DFT results

formula  case  theory  remark  result
reaction of aqueous HF with Ge(GeH3)2(SiH3)-H (a cluster model of SiGe) that breaks the Ge-H bond  3 additional explicit water molecules, 1 M etchant, direct pathway without adduct formation  LC-ωPBE-D3(BJ)/SMD//B3LYP-D4  this method missed its lab check; the change with temperature is unreliable; ωB97M-V's barriers for Ge and SiGe are far above those from measured etch rates  log10 of the Eyring rate per bond in s⁻¹ (80 °C, 1 mol/L of etchant) -10.5
Si–O bond cleavage in Si(OH)F2-OSiH3 (SiO2 cluster model) by HF2⁻ and NH4⁺ in aqueous solution  3 additional explicit water molecules, 1 M preassociated etchant, associative pathway  LC-ωPBE-D3(BJ)/SMD//B3LYP-D4  this method missed its lab check; the change with temperature is unreliable  log10 of the Eyring rate per bond in s⁻¹ (80 °C, 1 mol/L of preassociated etchant) 5.2
the aqueous cleavage of the Ti-N bond of Ti(OOH)(OH)2-NHTi(OH)3 (a cluster model of titanium nitride in peroxide) by H2O2 (keeping its O-O bond)  3 further explicit waters, etchant at 1 mol/L, a path on which the metal first binds the new group  PBE0-D3(BJ)/SMD//B3LYP-D4  this method missed its lab check; the change with temperature is unreliable; the metal has fewer neighbors than in many solids, so may react far more easily than its film; the metal may hold too few waters; ωB97M-V's barriers on metals are below measured ones; forms with a further bridge, which can be much lower, were left out  log10 of the Eyring rate per bond in s⁻¹ (80 °C, 1 mol/L of etchant) 1.9
aqueous-phase reaction of H2F3⁻ with Si(OH)3-SiH3 (Si cluster model) that breaks the Si-Si bond  3 extra explicit H2O, [etchant] = 1 M, associative pathway  LC-ωPBE-D3(BJ)/SMD//B3LYP-D4  this method missed its lab check; the change with temperature is unreliable  log10 of the Eyring rate per bond in s⁻¹ (80 °C, 1 mol/L of etchant) 0.1
Ge–H bond oxidation in Ge(GeH3)2(OH)-H (germanium cluster model) by aqueous peracetic acid (PAA)  oxidation by a one-step mechanism, 1 mol dm⁻³ etchant, 3 explicit water molecules added  ωB97M-V/C-PCM//B3LYP-D4  this method missed its lab check; the change with temperature is unreliable; B3LYP-D4 and ωB97M-V disagree, so the saddle may be misplaced; probably too high, as this functional overestimates saddles with a long O-O bond; ωB97M-V's barriers for Ge and SiGe are far above those from measured etch rates  log10 of the Eyring rate per bond in s⁻¹ (80 °C, 1 mol/L of etchant) -6.9
Zr-O bond breaking by NH3(aq) in ZrO2 modeled as a Zr(OH)3-OZr(OH)3 cluster  3 extra explicit H2O, [etchant] = 1 M, incoming ligand coordinates to the metal first  ωB97M-V/C-PCM//B3LYP-D4  this method missed its lab check; the change with temperature is unreliable; the metal has fewer neighbors than in many solids, so may react far more easily than its film; the metal may hold too few waters; ωB97M-V's barriers on metals are below measured ones; forms with a further bridge, which can be much lower, were left out  log10 of the Eyring rate per bond in s⁻¹ (80 °C, 1 mol/L of etchant) 0.7
the aqueous cleavage of the Si-O bond of Si(OSiH3)F2-OSiH3 (a cluster model of SiO2) by water (helped by NH4⁺)  3 further explicit waters, etchant at 1 mol/L, associative path  PBE0-D3(BJ)/SMD//B3LYP-D4  this method missed its lab check; the change with temperature is unreliable  log10 of the Eyring rate per bond in s⁻¹ (80 °C, 1 mol/L of etchant) 2.5
reaction of F⁻(aq) with the silicon nitride model cage Si4(NH)6 that breaks the Si–N bond of SiF-NH at one corner (remaining corners terminated with H)  3 extra explicit H2O, [etchant] = 1 M, associative pathway  ωB97M-V/C-PCM//B3LYP-D4  this method missed its lab check; the change with temperature is unreliable; ωB97M-V's Si-N barriers are far below those from measured etch rates  log10 of the Eyring rate per bond in s⁻¹ (80 °C, 1 mol/L of etchant) 1.9
Sn-O bond breaking by acid hydrolysis (H3O⁺, aqueous) in the Sn(OH)3-OSn(OH)3 cluster model of SnO2  hydrolysis in 1 M etchant with 6 extra explicit solvent waters  LC-ωPBE-D3(BJ)/SMD//B3LYP-D4  this method missed its lab check; the change with temperature is unreliable; the metal has fewer neighbors than in many solids, so may react far more easily than its film; the metal may hold too few waters; ωB97M-V's barriers on metals are below measured ones; forms with a further bridge, which can be much lower, were left out  log10 of the Eyring rate per bond in s⁻¹ (80 °C, 1 mol/L of etchant) 6.5; log10 of the Eyring rate per bond in s⁻¹ (160 °C, 1 mol/L of etchant) 7.7
H3O⁺-assisted hydrolysis of the Hf–N bond of Hf(OH)3-NHHf(OH)3 (a model cluster for the oxidized hafnium nitride surface) in water  hydrolysis in 1 M etchant with 3 extra explicit solvent waters  ωB97M-V/C-PCM//B3LYP-D4  this method missed its lab check; the change with temperature is unreliable; rough, as its top isn't a saddle; the metal has fewer neighbors than in many solids, so may react far more easily than its film; the metal may hold too few waters; ωB97M-V's barriers on metals are below measured ones; forms with a further bridge, which can be much lower, were left out  log10 of the Eyring rate per bond in s⁻¹ (80 °C, 1 mol/L of etchant) 3.4; log10 of the Eyring rate per bond in s⁻¹ (160 °C, 1 mol/L of etchant) 5.2
Ge-N bond-breaking reaction in wet etching of an oxidized germanium nitride surface (modeled as the cluster Ge(OH)3-NHGe(OH)3) by aqueous H3PO4  3 extra explicit H2O, [etchant] = 1 M, associative pathway  LC-ωPBE-D3(BJ)/SMD//B3LYP-D4  this method missed its lab check; the change with temperature is unreliable  log10 of the Eyring rate per bond in s⁻¹ (80 °C, 1 mol/L of etchant) 8.4; log10 of the Eyring rate per bond in s⁻¹ (160 °C, 1 mol/L of etchant) 6.9
OH⁻ attack on a Si(NH2)3-NHBH2 cluster representing SiBN with Si–N bond rupture in aqueous medium  3 extra explicit H2O, [etchant] = 1 M, associative pathway  PBE0-D3(BJ)/SMD//B3LYP-D4  this method missed its lab check; the change with temperature is unreliable; ωB97M-V's Si-N barriers are far below those from measured etch rates  log10 of the Eyring rate per bond in s⁻¹ (80 °C, 1 mol/L of etchant) 1.1